When a (011̄2)-oriented surface of Rh₃Sr₂Zn [R3̄m, no. 166] is calculated with r2SCAN meta-GGA, the work function Φ is 2.98 eV. We ran r2SCAN meta-GGA on a (201̄)-oriented surface of OTi₅ [C2/c, no. 15] and found that its work function Φ is 4.45 eV. We ran r2SCAN meta-GGA on a (201)-oriented surface of GeSc₄Te₃ [Cmmm, no. 65] and found that its work function Φ is 3.52 eV. When a (0001)-oriented surface of Fe₅Sn [P3̄m1, no. 164] is calculated with r2SCAN+rVV10, the work function Φ is 4.63 eV. When a (112̄0)-oriented surface of Co₄Mn₃Si [R3̄m, no. 166] is calculated with r2SCAN meta-GGA, the work function Φ is 4.50 eV. When a (110)-oriented surface of HfRe [Pm3̄m, no. 221] is calculated with r2SCAN meta-GGA, the work function Φ is 4.59 eV. When a (112)-oriented surface of Cd₆In [P4/mmm, no. 123] is calculated with r2SCAN meta-GGA, the work function Φ is 3.98 eV. We ran r2SCAN meta-GGA on the (201) surface of LuNi4As2 [P42/mnm] (no spin) and found that its work function Φ is 4.32 eV. We ran r2SCAN meta-GGA on a (110)-oriented surface of ordered TiIn₀.₂Al₀.₈ [P4/mmm, no. 123] and found that its work function Φ is 4.13 eV. When a (010)-oriented surface of Bi₃SiTh₄ [P2/c, no. 13] is calculated with r2SCAN+rVV10, the work function Φ is 3.67 eV. When a (332)-oriented surface of Nb₈Os [I4/mmm, no. 139] is calculated with r2SCAN meta-GGA, the work function Φ is 3.79 eV. When the (001) surface of MnP-type NiSi [Pnma] (no spin) is calculated with DFT (PBEsol), the work function Φ is 4.52 eV. Measurements on NiSi (Pnma) find a work function of 4.82 eV. When a (311̄)-oriented surface of Ni₃Pd₄ [C2/m, no. 12] is calculated with r2SCAN meta-GGA, the work function Φ is 4.77 eV. When a (210)-oriented surface of B2 IrSc [Pm3̄m, no. 221] is calculated with r2SCAN meta-GGA, the work function Φ is 3.58 eV. When a (100)-oriented surface of B₂Nb₂Ta [P4/mbm, no. 127] is calculated with r2SCAN meta-GGA, the work function Φ is 3.87 eV. When the (112) surface of HfW7 [P4/mmm] is calculated with r2SCAN meta-GGA, the work function Φ is 4.74 eV. When a (021̄)-oriented surface of Ag₃Au₂ [P1̄, no. 2] is calculated with r2SCAN meta-GGA, the work function Φ is 4.68 eV. We ran r2SCAN meta-GGA on a (001)-oriented surface of Ni₃RhSi₄ [P2₁/m, no. 11] (ISPIN = 1) and found that its work function Φ is 4.53 eV. When a (103)-oriented surface of NdPd₂Sn₂ [P4/nmm, no. 129] is calculated with r2SCAN meta-GGA, the work function Φ is 4.14 eV. When a (110)-oriented surface of Ba₃O₂ [I4₁md, no. 109] is calculated with r2SCAN+rVV10, the work function Φ is 2.15 eV. When a (010)-oriented surface of Ag₂In₃Sr [C2/m, no. 12] is calculated with r2SCAN meta-GGA, the work function Φ is 3.81 eV. We ran DFT (PBEsol) on a (101)-oriented surface of AuIn₂Zr₅ [P4/mmm, no. 123] and found that its work function Φ is 3.83 eV. When a (211)-oriented surface of Ag₃Mg₅ [I4/mcm, no. 140] is calculated with r2SCAN meta-GGA, the work function Φ is 3.61 eV. When the (110) surface of VNi [P4/mmm] (no spin) is calculated with r2SCAN meta-GGA, the work function Φ is 4.38 eV. We ran r2SCAN meta-GGA on the (10-2) surface of Zr6Co2N [P21/c] (no spin) and found that its work function Φ is 3.52 eV. We ran r2SCAN+rVV10 on the (101) surface of LaRhBi2 [P4/nmm] and found that its work function Φ is 4.10 eV. We ran r2SCAN+rVV10 on the (105) surface of BiZr2O2 [I4/mmm] and found that its work function Φ is 4.16 eV. We ran r2SCAN meta-GGA on a (010)-oriented surface of Ba₅I₅Sn [C2/m, no. 12] and found that its work function Φ is 1.88 eV. We ran r2SCAN+rVV10 on the (001) surface of SrPt2As2 [P21/c] and found that its work function Φ is 4.00 eV. When a (110)-oriented surface of ordered Ta₀.₅Nb₀.₅ [Pm3̄m, no. 221] is calculated with r2SCAN meta-GGA, the work function Φ is 4.69 eV. We ran r2SCAN meta-GGA on a (312̄)-oriented surface of C₅Ti₂V₃ [C2/m, no. 12] and found that its work function Φ is 4.05 eV. When a (101̄4)-oriented surface of CTb₂Te [R3̄m, no. 166] is calculated with r2SCAN meta-GGA, the work function Φ is 3.66 eV.